Computed values

Calculations on RuSn2 [P4/mmm] with WC yield a density of states N(E) averaged over approximately E$_F$ ± 0.2 eV of 0.516 states/eV per atom and a ⟨v$_F$⟩ of 2.851 10⁵ m/s.
Calculations on CTe2 [P42/mnm] (at 2 GPa) with DFT (LDA) yield a calculated minimum direct band gap of 0.539 eV.